Computed values

Q: What does r²SCAN+rVV10 give for tetragonal Zr2In3 in No. 83?
A: The bulk modulus is 97 GPa.

Q: What does r2SCAN give for α-LiBi (100)?
A: The surface energy is 0.42 J/m².